DFT-HSE06 run on TlHF2 (I4/mcm), (100) surface plane, film 11.7 angstroms in thickness finished: surface energy = 0.1 J m-2
DFT-r2SCAN run on HfGeO4 (I41/a), Ba substituting for Hf, 1 in 4 finished: total spin moment ms of the cell = 2 Bohr magnetons, highest spin moment of any atom = 0.278 Bohr magnetons